Relaxed structures from a DFT study of interstitial H near the interface of HfO2 on In-terminated InAs(001)

They can include metastable forms and reference structures, such as a clean host or a free molecule. Learned potentials proposed many of the starting structures, and made any amorphous part.

A periodic cell (As40H3Hf42In48O95, net moment 1 μB), relaxed in HSE06:
228
Lattice="12.2171 0 0 0 12.2171 0 -0.5656 0.4822 28.2393" pbc="T T T"
O 0.904 0.741 0.046
In 5.9 3.279 0.222
In 12.051 2.753 0.256
In 8.604 6.88 0.417
In 9.295 11.88 0.451
In 2.858 0.092 0.764
In 2.733 6.526 0.772
As 10.646 7.96 1.619
As 1.2 4.625 1.73
As 7.367 4.896 1.72
As 10.368 1.603 1.841
As 7.352 10.78 1.787
As 4.557 1.682 1.923
As 4.512 8.024 1.867
As 1.284 10.68 2.036
In 11.879 6.218 3.205
In 2.884 3.227 3.259
In 8.844 3.273 3.26
In 9.003 9.271 3.255
In 5.957 0.105 3.423
In 11.975 0.115 3.369
In 5.874 6.322 3.362
In 2.868 9.257 3.504
As 1.34 1.683 4.79
As 10.42 4.715 4.807
As 4.33 4.771 4.844
As 1.249 7.659 4.833
As 7.462 7.807 4.844
As 7.433 1.713 4.881
As 4.389 10.845 4.94
As 10.418 10.827 4.873
In 12.009 3.19 6.292
In 11.98 9.261 6.329
In 2.821 0.174 6.374
In 8.929 0.151 6.403
In 5.852 3.225 6.363
In 2.783 6.224 6.41
In 8.921 6.238 6.36
In 5.917 9.297 6.393
As 1.327 10.782 7.844
As 4.31 1.717 7.909
As 10.506 1.679 7.857
As 1.252 4.693 7.91
As 7.368 4.756 7.894
As 10.453 7.75 7.879
As 4.356 7.767 7.881
As 7.394 10.837 7.929
In 8.966 3.23 9.326
In 11.998 12.294 9.333
In 11.961 6.243 9.428
In 8.907 9.243 9.406
In 2.841 9.28 9.418
In 5.815 12.364 9.395
In 2.792 3.225 9.462
In 5.839 6.267 9.45
As 7.415 1.711 10.786
As 10.529 10.715 10.846
As 1.233 1.635 10.9
As 1.31 7.744 10.947
As 4.267 4.817 11.004
As 10.372 4.778 10.954
As 7.376 7.754 11.013
As 4.369 10.786 10.971
In 8.904 12.255 12.147
In 5.997 3.335 12.296
In 11.897 3.184 12.369
In 2.867 12.421 12.371
In 11.949 9.162 12.528
In 8.856 6.238 12.605
In 2.743 6.326 12.633
In 5.932 9.324 12.585
As 4.549 1.705 13.666
As 10.198 1.661 13.716
H 0.963 10.349 13.947
As 7.716 10.782 13.902
As 1.22 4.57 14.007
As 7.313 4.673 14.148
As 10.501 7.578 14.184
As 4.245 7.97 14.168
As 1.802 11.492 14.603
In 6.035 12.357 15.116
In 3.099 3.176 15.217
In 11.753 0.5 15.392
In 8.529 2.707 15.509
In 11.494 5.495 15.51
In 5.565 6.106 15.473
In 9.434 9.465 15.672
In 3.313 9.75 16.005
O 11.112 10.799 16.013
O 10.049 4.114 16.147
O 3.9 4.919 16.06
O 5.247 10.813 16.245
O 6.712 1.689 16.445
O 2.739 1.75 16.613
O -0.124 2.05 16.809
H 8.26 9.364 16.927
O 9.466 1.674 17.185
O 1.599 9.269 17.319
O 5.631 6.343 17.63
O 10.927 8.364 17.58
O 11.784 5.362 17.688
O 8.453 6.551 17.657
Hf -0.24 10.116 17.728
O 4.162 9.076 17.837
Hf 10.711 3.239 17.855
Hf 1.479 1.722 18.038
Hf 3.879 5.308 18.069
Hf 5.724 10.382 18.202
Hf 5.859 1.832 18.28
O 4.721 3.383 18.309
O 0.8 11.97 18.304
Hf 10.257 6.733 18.499
O 7.562 11.405 18.548
O 4.934 12.301 18.503
O 2.296 3.932 18.558
O 10.144 10.906 18.607
O 2.308 6.552 18.696
Hf 9.105 0.502 18.812
Hf 7.095 6.815 18.986
O 6.939 8.893 19.004
Hf 2.592 8.694 19.097
O 0.122 3.106 19.22
O 9.754 4.608 19.165
O 7.579 2.05 19.255
Hf 0.784 5.172 19.444
O 2.63 1.327 19.68
O 10.039 2.14 19.651
O 0.478 9.627 19.674
Hf 8.671 9.967 19.728
O 2.91 10.612 19.761
O 9.04 7.785 19.867
O 4.367 5.145 20.046
O 11.773 6.869 19.969
O 7.243 5.093 20.08
Hf 3.505 3.242 20.23
O 4.342 7.935 20.198
Hf 8.472 3.521 20.33
O 5.35 10.472 20.256
O 5.076 1.91 20.421
Hf 1.224 11.508 20.404
Hf 4.247 12.145 20.462
O 11.743 12.542 20.593
O 9.028 11.85 20.744
O 2.151 4.914 20.991
Hf 11.544 2.39 21.118
O 1.844 7.873 21.105
O 10.233 9.54 21.239
Hf -0.056 8.428 21.267
O -0.282 4.552 21.402
Hf 3.467 6.526 21.42
O 6.886 7.318 21.481
Hf 5.623 8.919 21.508
O 7.684 9.775 21.702
O 2.646 12.19 21.819
O 1.221 2.534 21.854
O 5.807 12.362 21.912
O 6.977 3.306 22.029
O 9.729 3.252 21.991
O 8.881 5.863 22.05
Hf 8.878 7.963 22.016
Hf 10.58 11.521 22.096
O 0.399 10.455 22.168
O 3.738 2.911 22.268
Hf 6.904 5.323 22.336
O 4.998 5.623 22.518
Hf 5.518 1.973 22.602
O 10.863 7.456 22.65
O 11.17 1.179 22.715
Hf 10.562 5.105 22.816
O 4.233 8.069 22.785
Hf 1.419 4.478 22.884
Hf 2.329 1.465 23.229
O 5.588 10.115 23.238
Hf 7.152 11.417 23.173
O 2.729 5.901 23.309
O 9.035 12.256 23.423
O 0.084 5.638 23.837
Hf 9.835 1.951 23.996
O 8.611 8.069 23.976
O 4.094 1.066 24.095
O 6.707 1.075 24.089
O 11.085 3.523 24.135
O 10.846 10.629 24.053
O 1.892 3.176 24.32
O 6.866 5.356 24.346
O 1.02 0.43 24.35
Hf 4.523 6.163 24.429
Hf 0.725 10.602 24.385
Hf 4.267 9.266 24.565
O 9.832 5.75 24.683
O 0.385 8.596 24.704
O 2.747 10.592 24.714
Hf 10.595 7.838 24.804
O 8.384 3.03 24.898
O 7.754 10.54 24.971
O 5.762 7.83 25.065
O 3.193 7.663 25.268
O 4.131 4.558 25.416
O 10.64 0.951 25.532
Hf 11.582 4.819 25.721
Hf 7.484 8.583 25.73
Hf 9.61 11.209 25.661
Hf 8.258 4.878 25.889
Hf 7.006 1.828 25.958
O 9.7 9.137 26.041
Hf 3.908 12.26 26.006
Hf 1.348 7.378 26.108
O 5.033 10.44 26.069
O 1.37 5.348 26.186
O 11.533 6.829 26.247
Hf 0.352 1.013 26.298
Hf 2.542 3.683 26.29
O 0.229 11.12 26.328
O 2.429 1.459 26.474
O 0.263 3.132 26.579
O 8.093 6.76 26.625
O 8.225 0.496 26.654
O 5.287 1.252 26.688
O 6.904 3.643 26.973
O 10.03 4.349 26.966
H 2.879 6.718 27.423
O 6.916 8.897 27.665
O 10.085 11.172 27.673
O 0.995 8.45 27.753
O 3.497 11.503 27.864
O 3.393 4.073 27.98
In -0.405 10.021 28.179
In 5.171 10.107 28.22

A periodic cell (As40H3Hf42In48O95, net moment 1 μB), relaxed in HSE06:
228
Lattice="12.2171 0 0 0 12.2171 0 -0.5656 0.4822 28.2393" pbc="T T T"
O 0.898 0.751 0.048
In 5.903 3.284 0.222
In 12.048 2.762 0.252
In 8.612 6.884 0.421
In 9.298 11.889 0.453
In 2.863 0.111 0.752
In 2.733 6.534 0.779
As 10.649 7.97 1.623
As 1.198 4.632 1.73
As 7.369 4.904 1.719
As 10.369 1.614 1.84
As 7.355 10.789 1.789
As 4.557 1.693 1.927
As 4.517 8.031 1.865
As 1.292 10.703 2.034
In 11.883 6.228 3.205
In 2.882 3.239 3.26
In 8.847 3.284 3.255
In 9.005 9.282 3.256
In 5.957 0.112 3.422
In 11.98 0.135 3.367
In 5.879 6.333 3.361
In 2.877 9.276 3.493
As 1.332 1.708 4.8
As 10.42 4.727 4.805
As 4.33 4.786 4.838
As 1.252 7.685 4.815
As 7.463 7.817 4.845
As 7.435 1.724 4.87
As 10.426 10.841 4.864
As 4.396 10.85 4.944
In 5.856 3.236 6.347
In 12.001 3.216 6.309
In 11.988 9.28 6.32
In 2.817 0.182 6.362
In 8.934 0.166 6.387
In 8.925 6.25 6.358
In 2.786 6.257 6.387
In 5.92 9.3 6.402
As 1.327 10.798 7.845
As 4.312 1.727 7.879
As 10.492 1.692 7.859
As 1.236 4.768 7.898
As 7.367 4.766 7.884
As 4.352 7.772 7.889
As 10.461 7.769 7.866
As 7.416 10.844 7.916
In 8.953 3.246 9.331
In 11.997 12.316 9.331
In 2.795 3.276 9.387
In 8.92 9.25 9.4
In 2.845 9.298 9.421
In 5.82 12.369 9.358
In 5.844 6.266 9.451
In 11.96 6.301 9.457
As 1.232 1.72 10.817
As 7.394 1.709 10.769
As 10.533 10.723 10.85
As 10.375 4.797 10.944
As 4.399 10.793 10.942
As 4.27 4.795 10.982
As 1.305 7.804 10.998
As 7.386 7.765 10.994
In 8.883 12.261 12.136
In 2.815 12.423 12.241
In 5.933 3.261 12.312
In 11.895 3.196 12.358
In 2.768 6.311 12.612
In 8.86 6.251 12.588
In -0.224 9.281 12.566
In 5.952 9.328 12.581
As 4.465 1.617 13.691
As 10.096 1.75 13.672
As 1.039 11.301 13.8
As 7.739 10.774 13.904
As 1.22 4.577 13.997
As 7.295 4.661 14.109
As 10.523 7.633 14.149
As 4.294 7.912 14.129
H 2.029 10.618 14.823
In 6.051 12.334 15.12
In 3.068 3.158 15.225
In 11.57 0.519 15.343
In 8.49 2.748 15.517
In 11.512 5.53 15.502
In 5.57 6.069 15.467
In 9.452 9.429 15.737
In 3.403 9.65 16.028
O 10.07 4.133 16.126
O 3.903 4.886 16.066
O 11.091 10.817 16.059
O 5.348 10.779 16.277
O 6.688 1.693 16.441
O 2.703 1.719 16.602
O -0.156 1.992 16.794
H 8.212 9.359 16.925
O 9.438 1.692 17.18
O 1.591 9.239 17.366
O 5.639 6.318 17.628
O 10.901 8.366 17.56
O 11.79 5.375 17.68
O 8.455 6.557 17.66
Hf -0.222 10.112 17.75
Hf 10.707 3.243 17.837
O 4.195 9.04 17.887
Hf 1.455 1.687 18.029
Hf 3.886 5.284 18.076
Hf 5.745 10.369 18.224
Hf 5.855 1.813 18.286
O 4.708 3.355 18.312
O 0.802 11.941 18.305
Hf 10.258 6.734 18.508
O 4.932 12.284 18.515
O 2.292 3.921 18.558
O 10.143 10.902 18.625
O 7.567 11.407 18.579
O 2.32 6.537 18.703
Hf 9.111 0.5 18.82
Hf 7.093 6.812 18.988
O 6.959 8.885 19.027
O 9.752 4.603 19.148
Hf 2.598 8.68 19.114
O 0.115 3.099 19.197
O 7.576 2.044 19.262
Hf 0.79 5.169 19.436
O 10.041 2.141 19.646
O 2.609 1.3 19.677
O 0.459 9.634 19.701
Hf 8.68 9.969 19.752
O 2.91 10.596 19.781
O 9.055 7.781 19.881
O 11.782 6.872 19.969
O 4.367 5.115 20.053
O 7.249 5.094 20.083
Hf 3.485 3.22 20.233
O 4.364 7.908 20.219
Hf 8.473 3.517 20.328
O 5.354 10.459 20.283
O 5.062 1.896 20.428
Hf 1.231 11.509 20.416
Hf 4.25 12.128 20.473
O 11.748 12.541 20.592
O 9.035 11.857 20.758
O 2.147 4.911 20.99
Hf 11.546 2.387 21.112
O 1.853 7.87 21.108
Hf -0.048 8.425 21.28
O 10.237 9.541 21.26
O -0.283 4.544 21.396
Hf 3.474 6.509 21.424
O 6.897 7.313 21.5
Hf 5.628 8.907 21.528
O 7.69 9.774 21.721
O 1.23 2.53 21.842
O 2.653 12.187 21.832
O 5.813 12.359 21.92
O 9.731 3.248 21.989
O 6.979 3.301 22.026
Hf 8.884 7.958 22.027
O 8.887 5.857 22.055
Hf 10.588 11.521 22.107
O 0.408 10.459 22.184
O 3.736 2.912 22.274
Hf 6.912 5.317 22.343
O 5.006 5.618 22.523
Hf 5.518 1.971 22.604
O 11.176 1.182 22.715
O 10.867 7.451 22.658
Hf 10.569 5.1 22.817
O 4.235 8.06 22.803
Hf 1.423 4.472 22.883
Hf 2.332 1.464 23.233
Hf 7.156 11.414 23.179
O 2.735 5.891 23.312
O 5.591 10.113 23.253
O 9.041 12.255 23.433
O 0.09 5.634 23.835
Hf 9.837 1.952 23.996
O 8.617 8.066 23.988
O 4.095 1.067 24.101
O 6.711 1.079 24.092
O 11.089 3.521 24.135
O 10.852 10.632 24.063
O 1.89 3.173 24.322
O 1.024 0.431 24.357
O 6.872 5.356 24.352
Hf 4.528 6.163 24.433
Hf 0.731 10.602 24.394
Hf 4.27 9.263 24.577
O 9.839 5.748 24.687
O 0.389 8.596 24.71
O 2.752 10.591 24.726
Hf 10.599 7.837 24.813
O 8.39 3.033 24.901
O 7.759 10.54 24.979
O 5.766 7.827 25.078
O 3.196 7.659 25.277
O 4.137 4.556 25.417
O 10.643 0.955 25.534
Hf 11.589 4.82 25.72
Hf 7.489 8.585 25.737
Hf 9.614 11.212 25.666
Hf 8.265 4.88 25.893
Hf 7.008 1.832 25.96
O 9.707 9.139 26.049
Hf 3.912 12.26 26.011
Hf 1.352 7.38 26.116
O 5.039 10.441 26.078
O 1.377 5.35 26.185
Hf 0.352 1.017 26.301
Hf 2.547 3.685 26.291
O 11.538 6.827 26.252
O 0.233 11.124 26.336
O 2.432 1.459 26.486
O 0.27 3.136 26.579
O 8.103 6.761 26.631
O 8.228 0.501 26.657
O 5.29 1.256 26.692
O 6.91 3.647 26.977
O 10.039 4.349 26.969
H 2.878 6.718 27.431
O 6.923 8.9 27.672
O 10.087 11.179 27.679
O 0.997 8.456 27.76
O 3.504 11.508 27.871
O 3.395 4.075 27.982
In -0.401 10.03 28.186
In 5.178 10.111 28.225

A periodic cell (As40H3Hf42In48O95, charge -1), relaxed in HSE06:
228
Lattice="12.2171 0 0 0 12.2171 0 -0.5656 0.4822 28.2393" pbc="T T T"
O 0.907 0.747 0.041
In 5.905 3.289 0.233
In 12.063 2.762 0.259
In 8.611 6.894 0.414
In 9.303 11.898 0.451
In 2.864 0.107 0.761
In 2.736 6.547 0.779
As 10.653 7.972 1.624
As 1.21 4.638 1.737
As 7.379 4.91 1.728
As 10.38 1.618 1.849
As 7.36 10.796 1.788
As 4.561 1.693 1.934
As 4.523 8.039 1.872
As 1.299 10.7 2.051
In 11.895 6.237 3.222
In 2.893 3.245 3.278
In 8.865 3.296 3.28
In 9.018 9.294 3.267
In 5.969 0.119 3.438
In 11.992 0.139 3.392
In 5.891 6.342 3.378
In 2.896 9.284 3.524
As 1.351 1.714 4.82
As 10.441 4.738 4.834
As 1.273 7.681 4.838
As 7.45 1.729 4.887
As 4.345 4.79 4.856
As 7.481 7.829 4.858
As 10.44 10.842 4.885
As 4.419 10.862 4.976
In 12.031 3.224 6.35
In 2.833 0.195 6.405
In 8.954 0.176 6.42
In 5.874 3.244 6.379
In 2.801 6.248 6.43
In 8.95 6.278 6.393
In 5.958 9.314 6.443
In 12.017 9.284 6.354
As 4.334 1.742 7.924
As 10.529 1.688 7.885
As 7.385 4.785 7.902
As 4.371 7.786 7.903
As 10.481 7.794 7.906
As 1.335 10.819 7.874
As 1.27 4.751 7.961
As 7.465 10.845 7.966
In 8.982 3.256 9.334
In 5.858 0.164 9.396
In 2.858 9.309 9.445
In 11.939 12.25 9.414
In 2.828 3.263 9.495
In 5.848 6.276 9.481
In 11.995 6.332 9.498
In 9.057 9.355 9.509
As 7.455 1.715 10.794
As 1.253 1.641 10.873
As 10.417 4.785 10.956
As 7.435 7.786 10.973
As 1.317 7.853 11.018
As 4.423 10.799 10.965
As 4.271 4.857 11.051
As 10.748 10.605 11.066
In 9.031 12.247 12.066
In 5.97 3.298 12.283
In 11.935 3.174 12.375
In 2.811 12.347 12.353
In 8.886 6.258 12.564
In 6.001 9.323 12.571
In 2.721 6.427 12.741
In 0.388 8.904 13.312
As 4.476 1.677 13.648
As 10.222 1.664 13.71
As 7.714 10.887 13.854
As 1.209 4.585 14.02
As 7.339 4.65 14.103
As 10.429 7.628 14.221
H 1.458 7.75 14.236
As 4.391 7.966 14.188
As 1.566 11.116 14.296
In 5.985 12.378 15.1
In 3.074 3.177 15.209
In 11.814 0.423 15.298
In 8.542 2.707 15.476
In 11.473 5.548 15.499
In 5.626 6.068 15.479
In 9.316 9.574 15.597
In 3.262 9.734 15.927
O 11.052 10.796 16.028
O 10.067 4.112 16.129
O 3.93 4.902 16.05
O 5.201 10.828 16.225
O 6.684 1.697 16.433
O 2.717 1.744 16.602
O -0.156 1.975 16.793
H 8.252 9.359 16.937
O 9.414 1.697 17.189
O 1.577 9.277 17.309
O 5.632 6.326 17.636
O 10.936 8.348 17.627
O 11.776 5.365 17.688
O 8.438 6.54 17.665
Hf -0.277 10.1 17.719
Hf 10.707 3.22 17.823
O 4.132 9.08 17.803
Hf 1.455 1.696 18.019
Hf 3.872 5.301 18.052
Hf 5.692 10.376 18.172
Hf 5.847 1.824 18.264
O 4.707 3.374 18.311
O 0.795 11.951 18.308
O 2.285 3.933 18.544
Hf 10.245 6.722 18.502
O 7.54 11.403 18.536
O 4.916 12.298 18.493
O 10.124 10.907 18.615
O 2.299 6.55 18.683
Hf 9.084 0.5 18.801
Hf 7.082 6.814 18.992
O 6.917 8.89 18.991
O 9.743 4.583 19.149
Hf 2.577 8.695 19.064
O 0.113 3.092 19.201
O 7.557 2.037 19.26
Hf 0.774 5.165 19.423
O 10.031 2.122 19.647
O 2.612 1.319 19.67
O 0.465 9.623 19.671
Hf 8.647 9.965 19.717
O 2.902 10.601 19.761
O 9.021 7.784 19.867
O 4.356 5.141 20.034
O 11.757 6.851 19.982
O 7.239 5.086 20.086
Hf 3.488 3.236 20.214
O 4.336 7.931 20.183
O 5.341 10.47 20.241
Hf 8.466 3.508 20.317
O 5.057 1.903 20.42
Hf 1.214 11.5 20.389
Hf 4.236 12.139 20.452
O 11.732 12.531 20.594
O 9.005 11.848 20.744
O 2.14 4.909 20.978
Hf 11.532 2.385 21.105
O 1.833 7.866 21.096
O 10.218 9.539 21.238
Hf -0.062 8.421 21.256
O -0.293 4.538 21.397
Hf 3.456 6.524 21.4
O 6.875 7.318 21.474
Hf 5.61 8.918 21.493
O 7.669 9.773 21.696
O 1.21 2.527 21.844
O 2.637 12.187 21.813
O 5.797 12.357 21.906
O 6.964 3.301 22.027
O 9.717 3.251 21.985
Hf 8.87 7.966 22.011
O 8.874 5.868 22.052
Hf 10.568 11.517 22.086
O 0.388 10.451 22.169
O 3.722 2.913 22.261
Hf 6.898 5.319 22.325
O 4.993 5.626 22.505
Hf 5.503 1.972 22.59
O 11.156 1.179 22.707
O 10.854 7.461 22.653
Hf 10.556 5.103 22.809
O 4.222 8.069 22.775
Hf 1.413 4.472 22.87
Hf 2.319 1.462 23.217
O 5.579 10.114 23.231
Hf 7.143 11.417 23.161
O 2.722 5.898 23.294
O 9.026 12.253 23.424
O 0.079 5.631 23.828
Hf 9.825 1.95 23.989
O 8.601 8.074 23.975
O 4.083 1.065 24.088
O 6.698 1.077 24.081
O 11.07 3.524 24.134
O 10.837 10.629 24.054
O 1.011 0.431 24.345
O 1.88 3.174 24.313
O 6.861 5.358 24.339
Hf 4.512 6.166 24.412
Hf 0.716 10.603 24.376
Hf 4.258 9.265 24.556
O 9.827 5.754 24.679
O 0.378 8.6 24.709
O 2.739 10.592 24.707
Hf 10.586 7.842 24.801
O 8.376 3.033 24.894
O 7.742 10.543 24.967
O 5.751 7.83 25.06
O 3.18 7.663 25.259
O 4.122 4.559 25.396
O 10.634 0.953 25.526
Hf 11.576 4.822 25.715
Hf 7.474 8.586 25.723
Hf 9.599 11.211 25.656
Hf 8.251 4.882 25.882
Hf 6.997 1.83 25.95
O 9.688 9.141 26.039
Hf 3.898 12.26 25.997
Hf 1.341 7.384 26.111
O 5.022 10.438 26.065
O 1.366 5.353 26.184
O 11.528 6.831 26.243
Hf 0.346 1.015 26.293
Hf 2.539 3.686 26.279
O 0.231 11.125 26.328
O 2.423 1.462 26.467
O 0.258 3.137 26.576
O 8.084 6.763 26.623
O 8.219 0.503 26.652
O 5.281 1.247 26.677
O 6.897 3.645 26.97
O 10.024 4.356 26.96
H 2.875 6.727 27.427
O 6.915 8.905 27.661
O 10.085 11.183 27.669
O 0.993 8.46 27.756
O 3.496 11.511 27.862
O 3.403 4.069 27.964
In -0.399 10.041 28.19
In 5.175 10.119 28.22
